Task: estimate the HSE06 on r²SCAN+rVV10 geometries result for a free-standing (112) slab of tetragonal (P42/nmc) Hf0.5Zr0.5O2 with 8 cation layers (1 NH-for-O substitution(s) per 37 Å² surface cell on each side, layer-by-layer Hf/Zr ordering, indices of the 3.6 × 3.6 × 5.2 Å bulk cell) (remark: not checked against measurements; it may have no barrier to the lower form; rough, as the bare film leaves this phase; only metastable).
Answer: E_sub per O replaced by NH (referenced to the clean slab, NH3 consumed, H2O formed, negative if favored) 1.188 eV

Task: estimate the PBEsol on r²SCAN+rVV10 geometries result for a free-standing (101) film of 5 cation layers cut from tetragonal (P42/nmc) HfO2 (indexed on a 3.6 × 3.6 × 5.2 Å cell, with 3 H2O taken up on each face per 45 Å² cell) (remark: the same calculation in r2SCAN+rVV10 missed its lab check; the bare film is only metastable; it may have no barrier to the lower form; only metastable).
Answer: mean H2O uptake energy per molecule, relative to the adsorbate-free film (negative if downhill) -1.234 eV